{"formula": "aqueous [Ga(C2H8N2)(H2O)4]³⁺", "case": "octahedral, singlet, ligand bound by 2 amine N; ligand, in any protonation state: ethylenediamine", "xc": "ωB97M-V/SMD//B3LYP-D4 with no outer waters", "WBI of the Ga–N bond to the ligand's amino group": 0.46, "minimum gallium–water Wiberg bond index": 0.38, "maximum Ga–OH₂ Wiberg bond index": 0.39}